DFT results

HSE gives a Pd atom occupying a Mg lattice site in rocksalt MgO (charge +1, spin 1/2, about D4h symmetry, nucleus: Mg with 6 O at 2.05 to 2.11 Å, 4.26 Å from the atom with the most spin, mean of 2 alike) a magnesium-25 quadrupole coupling constant eQV_zz/h of -2.44 MHz, a η<sub>EFG</sub> of 0.00, a spin density integrated over the atom's Voronoi cell of 0.009 electrons, an integrated s spin density inside the atomic PAW sphere of 0.002 electrons, a p-orbital spin population in the atom's PAW sphere of 0.002 electrons and a d contribution to the site's PAW-sphere spin magnetisation of 0.001 electrons.